DFT results

When MgZnHg₂SeTe₃ (Pmm2) is calculated with SCAN0, the computed bandgap energy is 1.74 eV. When MgCuZn₂Se₄ (I-42m) is calculated with AM05, the density of states within about 0.2 eV of the Fermi energy is 0.643 states/eV per atom. When Si2Ge (P63/mmc) is calculated with rMS-RPBEl, the density of states within about 0.2 eV of the Fermi energy is 0.456 states/eV per atom. We ran PBEsol on In₅AlN₄Sb₂ (Pmm2) and found that its density of states within about 0.4 eV of the Fermi energy is 0.196 states/eV per atom. We ran PBEsol on Mo₆C₅ (C2/m) and found that its lowest optical-branch frequency at the BZ center (negative for an imaginary mode) is 110.6 cm^-1. We ran PET-OMat-S (machine-learned potential) on TiCo₂CuAl₂ (Amm2) and found that its lowest optical-branch frequency at the BZ center (negative for an imaginary mode) is 74.21 cm^-1. We ran HSE06 on SrGeF₆ (Fm-3m) and found that its B0 is 53 GPa. When As₈Te₃ (R-3m) (at 0.5 GPa) is calculated with rev-vdW-DF2, the atomic volume is 24.2 A^3/atom. We ran MACE-MPA-0+D3(BJ) (machine-learned potential) on LiSbS₂ (Pnma) and found that its B0 is 38 GPa. When RuAg₂CuO₄ (P2/m) is calculated with r2SCAN, the average Ru-site bond length (6 nearest neighbors) is 1.989 Å. When Sc6AlGaO2 (Fmmm) is calculated with r2SCAN, the longest Ga bond length in the first coordination shell is 3.283 Å. When C₅RuSe₅ (C2/c) is calculated with LDA, the electron effective mass m* is 3.31 m0. When CsRb3Cd4O2Te4 (P1) is calculated with mTASK, the computed direct band gap is 3.070 eV. We ran r2SCAN+rVV10 on CsNaMgPb (Ama2) (+1.5% uniaxial strain along [001]) and found that its computed bandgap energy is 0.00 eV. When Mn₂SeTe (Pmmn) is calculated with WC (remark: not the ground state), the magnetic moment per atom is 2.33 μB/atom. When Gd2BiO2 (I4/mmm) (-1% biaxial strain in the (001) plane) is calculated with r2SCAN, the magnetic moment per atom is 2.80 μB/atom.